transition state of the gas-phase ligand exchange GeCl4 + Al(N(CH3)2)3 → GeCl3N(CH3)2 + Al(N(CH3)2)2Cl, singlet path | ωB97X-D3(BJ) | magnitude of the imaginary wavenumber: 71 1/cm | Hirshfeld fragment charge (first reactant): 0.19 e
the transition state of the gas-phase addition MoO2I2 + NH3 → MoO(NH2)(OH)I2, singlet path | ωB97X-D3(BJ) | magnitude of the imaginary wavenumber: 1139 1/cm | Hirshfeld fragment charge (first reactant): -0.04 e
ZrCl4 + SiH(CH3)3 → ZrHCl3 + SiCl(CH3)3 ligand-exchange transition state in the gas phase, singlet path | ωB97X-D3(BJ) | magnitude of the imaginary wavenumber: 130 1/cm | length of the additional Zr-Si bond between the two reactants: 3.14 angstrom | Mayer bond order for the additional inter-reactant Zr-Si bond: 0.21 | Hirshfeld fragment charge (first reactant): -0.10 e
transition state of the gas-phase reaction Al(CH3CH(CH3)O)(CH3)2 + SiH(OSiH3)3 → Al(Si(OSiH3)3)(CH3CH(CH3)O)(CH3) + CH4, singlet path; second reactant: a molecular model of a hydride; surface modeled: silica | ωB97X-D3(BJ) (remark: another of the model's groups binds in the highest saddle, which may lie too low) | magnitude of the imaginary wavenumber: 1192 1/cm | length of the additional Al-H bond between the two reactants: 2.11 angstrom | Mayer bond order for the additional inter-reactant Al-H bond: 0.12 | length of the additional Al-O bond between the two reactants: 1.86 angstrom | Mayer bond order for the additional inter-reactant Al-O bond: 0.64 | Hirshfeld fragment charge (first reactant): 0.10 e
TS(MoOCl4 + SiH2Cl2 → Mo(SiH2ClO)Cl5, gas-phase addition), singlet path | ωB97X-D3(BJ) | magnitude of the imaginary wavenumber: 138 1/cm | Hirshfeld fragment charge (first reactant): 0.05 e
transition state for the insertion reaction SiF4 + SiCl2 → SiCl2FSiF3 in the gas phase, singlet path | ωB97X-D3(BJ) | magnitude of the imaginary wavenumber: 193 1/cm | Hirshfeld fragment charge (first reactant): -0.14 e
transition state of the gas-phase protolysis Ni(acac)2 + HCl → Ni(acac)Cl + Hacac, triplet path; Hacac: acetylacetone (enol), acac: acetylacetonate | ωB97X-V | magnitude of the imaginary wavenumber: 658 1/cm | Hirshfeld fragment charge (first reactant): 0.12 e | Nα − Nβ on the first reactant fragment: 1.96
transition state of the gas-phase abstraction Ru(EtCp)(dmpd) + CH3 → Ru(cyclo[C(CHCH3)CHCHCHCH])(dmpd) + CH4, doublet path; dmpd: 2,4-dimethylpentadienyl | ωB97X-D3(BJ) | magnitude of the imaginary wavenumber: 1745 1/cm | Hirshfeld fragment charge (first reactant): 0.02 e | Nα − Nβ on the first reactant fragment: 0.47
WOCl4 + SiH2I2 → WOCl3I + SiH2ClI ligand-exchange transition state in the gas phase, singlet path | ωB97X-D3(BJ) | magnitude of the imaginary wavenumber: 122 1/cm | Hirshfeld fragment charge (first reactant): -0.05 e
transition state on the gas-phase abstraction pathway from In(CH3)3 + Cl to In(CH2)(CH3)2 + HCl, doublet path | ωB97X-D3(BJ) | magnitude of the imaginary wavenumber: 43 1/cm | length of the additional In-Cl bond between the two reactants: 2.99 angstrom | Mayer bond order for the additional inter-reactant In-Cl bond: 0.22 | Hirshfeld fragment charge (first reactant): 0.10 e | Nα − Nβ on the first reactant fragment: 0.89
transition state for conversion of TiI4 and N2H4 into Ti(NH2NH)I3 and HI by homogeneous vapor-phase protonolysis, singlet path, step 1 of 2 | ωB97X-D3(BJ) | magnitude of the imaginary wavenumber: 18 1/cm | length of the additional I-H bond between the two reactants: 2.34 angstrom | Mayer bond order for the additional inter-reactant I-H bond: 0.27 | Hirshfeld fragment charge (first reactant): -0.38 e
transition state of the gas-phase oxygen transfer RhCl(CO)2 + N2O → RhOCl(CO)2 + N2, triplet path | ωB97X-D3(BJ) | magnitude of the imaginary wavenumber: 194 1/cm | length of the additional Rh-N bond between the two reactants: 2.36 angstrom | Mayer bond order for the additional inter-reactant Rh-N bond: 0.37 | Hirshfeld fragment charge (first reactant): 0.34 e | Nα − Nβ on the first reactant fragment: 1.02
[MoO2Br2···cyclo-(OSiH2OSiH2OSiH2OSiH2)]‡ transition state on the gas-phase pathway to MoO2(OSiH2OSiH2OSiH2OSiH2Br)Br, singlet path; second reactant: a molecular model of a siloxane ring of four Si; surface modeled: silica | ωB97X-D3(BJ) | magnitude of the imaginary wavenumber: 39 1/cm | Hirshfeld fragment charge (first reactant): 0.07 e
the transition state of the gas-phase protolysis SiH2Cl2 + (CH3)3CNH2 → SiHCl2NHC(CH3)3 + H2, singlet path | ωB97X-D3(BJ) | magnitude of the imaginary wavenumber: 1511 1/cm | length of the additional Si-H bond between the two reactants: 1.86 angstrom | Mayer bond order for the additional inter-reactant Si-H bond: 0.22 | Hirshfeld fragment charge (first reactant): -0.20 e
the transition state of the gas-phase silylation Ru(MeCp)2 + SiH4 → Ru(MeCp)(SiH3) + MeCpH, singlet path, step 1 of 2; MeCpH: 1-methylcyclopentadiene | ωB97X-D3(BJ) | magnitude of the imaginary wavenumber: 212 1/cm | length of the additional Ru-H bond between the two reactants: 1.97 angstrom | Mayer bond order for the additional inter-reactant Ru-H bond: 0.19 | Hirshfeld fragment charge (first reactant): 0.09 e
gas-phase silylation TS for NbI5 + SiH4 → Nb(SiH3)I4 + HI, singlet path | ωB97X-D3(BJ) | magnitude of the imaginary wavenumber: 51 1/cm | Hirshfeld fragment charge (first reactant): 0.10 e